Computed values

DFT (PBEsol) run on TiSi₂ (titanium disilicide) (Fddd, orthorhombic), In_{Si}, a < b < c (remark: not checked against measurements) finished: formation energy relative to that of In's most stable site (extreme Ti-rich limit, where a native defect costs no energy) = 0.00 eV, formation energy relative to that of In's most stable site (extreme Si-rich limit, where a native defect costs no energy) = 1.96 eV, formation energy relative to that of In's most stable site (chemical potentials midway between their two extremes) = 0.00 eV